First-principles data

Calculations on the gas-phase dissociation MgH(vinyl)⁻ → Mg(vinyl) + H⁻ with ωB97M-V//ωB97X-D3(BJ) (remark: not checked against measurements) yield a dissociation energy D_0 of 2.37 eV.
With ωB97M-V//ωB97X-D3(BJ), we obtain for the gas-phase dissociation ZrCp2Me2⁺ → ZrCpMe2 + Cp⁺ (remark: not checked against measurements) a dissociation energy D_0 of 4.97 eV.
Calculations on the dissociation of VOBr<sub>2</sub>⁻ into VBr<sub>2</sub>⁻ and O in the gas phase with ωB97M-V//ωB97X-D3(BJ) (remark: not checked against measurements; unsure, as CCSD(T) disagrees) yield a dissociation energy D_0 of 6.80 eV.
With ωB97M-V//ωB97X-D3(BJ), we obtain for the unimolecular decomposition of the free InH<sub>2</sub>(OH<sub>2</sub>) cation to H + InH(OH<sub>2</sub>)⁺ (remark: not checked against measurements) a dissociation energy D_0 of 3.00 eV.